monoclinic C9H16N3O2P in P21, No. 4 by r²SCAN+rVV10 => hole mass (at 4° from a) 2.2 m_e, hole mass (along b) 6.9 m_e, hole mass (at 4° from the normal to the ab plane) 19 m_e
monoclinic AgP2 in C2/m, No. 12 by DFT (r2SCAN) => interband ε2 (3 eV) 20, interband ε2 (5 eV) 12
monoclinic NiSnSbO6 in C2/c, No. 15 by r²SCAN+U => nearest neighbours (Sb–O) 1.96 Å, nearest neighbours (Ni–O) 2.04 Å, nearest neighbours (Sn–O) 2.04 Å
cubic WRu2Zn in Fm-3m, No. 225 by DFT (r2SCAN) => elastic constant (C11) 425 GPa, elastic constant (C12) 210 GPa, elastic constant (C44) 144 GPa
tetragonal Ni5InTe in P4/mmm, No. 123 by DFT (r2SCAN) => states at the Fermi level 0.59 per eV per atom
tetragonal Au5ZnSn in P4/mmm, No. 123 by DFT (r2SCAN) => formation energy 0.0 eV/atom
monoclinic CaLaY2Sb4 in P2/m, No. 10 by r²SCAN+rVV10 => plasma frequency 2.70 eV, rms Fermi velocity 4.65 ×10⁵ m/s, resistivity times mean free path 34.4 ×10⁻¹⁶ Ω m², lowest plasma frequency 2.40 eV, highest plasma frequency 2.84 eV, resistivity times mean free path along best axis 31.3 ×10⁻¹⁶ Ω m²
monoclinic LiHoW2O8 in P2/c, No. 13 by r²SCAN shifted to the HSE06 gap => refractive index at 589 nm (along b) 2.08, refractive index at 589 nm (nearly perpendicular to the bc plane) 2.11, refractive index at 589 nm (at 9° from c) 2.19
tetragonal Y3Ir2In in P4/mmm, No. 123 by DFT (r2SCAN) => states at the Fermi level per eV per atom of its element (Y 4d) 0.29, states at the Fermi level per eV per atom of its element (Ir 5d) 0.49, states at the Fermi level per eV per atom of its element (In 5s) 0.045, states at the Fermi level per eV per atom of its element (In 5p) 0.36
hexagonal LaPtP in P63/mmc, No. 194 by DFT (r2SCAN) => mean interband ε2 from 800 to 2500 nm 16
orthorhombic MgPt3Cu2 in Cmmm, No. 65 by DFT (r2SCAN) => states at the Fermi level 0.40 per eV per atom
orthorhombic ordered NiSn0.5Ge0.5 in Pbcm, No. 57 by DFT (r2SCAN) => states at Fermi level with spin-orbit coupling 0.49 per eV per atom